Computed values

tetragonal Ni₁₄ZnSn in P4/mmm / r²SCAN / magnetization M: 0.53 μB/atom
LaZn4Ga2 in Cmmm / r²SCAN / 4s-projected electron count per Ga site in the occupied bands: 1.3 / normalized first moment of the occupied Ga 4s projected density of states about EF: -6.97 eV / 4p-projected electron count per Ga site in the occupied bands: 2.9 / normalized first moment of the occupied Ga 4p projected density of states about EF: -3.12 eV